With DFT-PBE, we obtain for ZB InP a Poisson's ratio (Hill) of 0.276, a HV (empirical estimate) of 4.796 GPa, a longitudinal sound velocity vl (polycrystalline) of 4.728 km s⁻¹, an aggregate shear-wave velocity VS of 2.629 km s⁻¹ and a Debye temperature ΘD from the average sound velocity of 293.0 K. Experimentally, it has a Poisson's ratio of 0.36, a Vickers hardness of 406 kgf/mm² (single crystal), a longitudinal speed of sound of 5.13 km/s, a transverse speed of sound of 3.1 km/s (zincblende, 300 K) and a Debye temperature of 420 K.